crystal; space group; theory; result
TaCrAl; Imma; DFT (r2SCAN); "average QTAIM atomic volume of Ta 18.1 Å³; average QTAIM atomic volume of Cr 17.2 Å³; average QTAIM atomic volume of Al 9.9 Å³"
Cs2GeTe3O12; R-3m, no. 166; DFT (r2SCAN); "NN Te–O separation 1.88 angstrom; NN Ge–O separation 1.89 angstrom; NN Cs–O separation 3.06 angstrom"
Sn4(C2O4)(PO4)2; P21/c; DFT (r2SCAN); "Sn 5s electron count per atom (filled states) 1.7; VBM-referenced center of mass of the occupied Sn 5s partial DOS -3.70 eV; Sn 5p electron count per atom (filled states) 1.1; VBM-referenced center of mass of the occupied Sn 5p partial DOS -3.61 eV; C 2p electron count per atom (filled states) 1.5; VBM-referenced center of mass of the occupied C 2p partial DOS -6.75 eV"
RbInS2; C2/c, no. 15; r2SCAN+rVV10; energy separation between the two highest valence bands 0.00 eV
YAg3Cl6; R-3, no. 148; r2SCAN+rVV10; "hole effective mass in the ab plane 3.0 m0; effective hole mass along the crystallographic c axis 6.4 m0"
LaIrAuGa2; P4/nmm, no. 129; DFT (r2SCAN); "average QTAIM charge of La 1.65 e; average QTAIM charge of Ir -1.53 e; average QTAIM charge of Au -0.82 e; average QTAIM charge of Ga 0.35 e"
C20H12CuN2O4; C2/c, no. 15; r2SCAN+rVV10; "energy above the ground-state hull 211 meV per atom; energy of cohesion 5.50 eV/atom; theoretical density 1.77 g/cm^3"
Rb3NaCa2F9; P-3m1, no. 164; DFT (r2SCAN); "average QTAIM atomic volume of Rb 26.4 Å³; average QTAIM atomic volume of Na 7.5 Å³; average QTAIM atomic volume of Ca 11.1 Å³; average QTAIM atomic volume of F 17.1 Å³"
LiRuGa2; Fm-3m, no. 225; DFT (r2SCAN); "shear modulus of elasticity 46.3 GPa; modulus of elasticity in tension 124 GPa; Poisson ratio (ν) 0.34; theoretical density 7.61 g/cm^3; K 132 GPa; AU 6.2"
Ti3MoGa; Cmcm, no. 63; DFT (r2SCAN); "Ti 3d PDOS at EF (states/eV/Ti atom) 1.05; Mo 4d PDOS at EF (states/eV/Mo atom) 0.50; Ga 4s PDOS at EF (states/eV/Ga atom) 0.048; Ga 4p PDOS at EF (states/eV/Ga atom) 0.34"
La2Ge2Se; R-3m, no. 166; r2SCAN+rVV10; "shear modulus of elasticity 27.2 GPa; modulus of elasticity in tension 72.1 GPa; Poisson ratio (ν) 0.33; theoretical density 6.49 g/cm^3; K 69.8 GPa; AU 3.6"
Zr4Zn2S; C2/m; DFT (r2SCAN); compression modulus 117 GPa